Computed values

formula & space group & functional & N(E$_F$) [per eV per atom] \\
\hline
BaIr2In8 & C2/m & DFT-r2SCAN & 0.31 \\
monoclinic Bi$_2$MgCoO$_6$ & P2$_1$/c & r2SCAN+U & 0.33 \\
WPd12In3 & P4/mmm & DFT-r2SCAN & 0.39 \\
cubic ScZrRuZn & F-43m & DFT-r2SCAN & 0.69 \\
GdFe5P3 & Pnma & DFT-r2SCAN & 0.48 \\
tetragonal ordered Ta$_{0.875}$Nb$_{0.125}$ & I4/mmm & DFT-r2SCAN & 1.26 \\
tetragonal Sn$_4$SbTe$_5$ & I4/m & r2SCAN+rVV10 & 0.47 \\
tetragonal HfSnSb & P4/nmm & DFT-r2SCAN & 0.39 \\
rhombohedral AcThPt$_2$ & R-3m & DFT-r2SCAN & 0.37 \\
Cr2Ni9Cu & P4/mmm & DFT-r2SCAN & 0.99 \\
tetragonal EuCo$_9$Si$_2$ & I4$_1$/amd & DFT-r2SCAN & 0.88 \\
rhombohedral MnScCr$_2$Se$_6$ & R3 & DFT-r2SCAN & 0.37 \\